DFT results

According to LAK on r2SCAN geometries, an O atom (bonded to 2 Ga and 1 Zn; 3.71 Å from the defect) at interstitial H (charge -1; as H on metal; nearest metals Zn at 1.7 Å, In at 1.9 Å, Zn at 3.2 Å, Ga at 3.3 Å and Ga at 3.3 Å) in amorphous oxide with a metal composition of In:Ga:Zn = 1:1:2 (remark: such values missed their lab check; a learned potential made the glass; usually not the lowest form at this charge) has a C_Q(¹⁷O) of 4.81 MHz.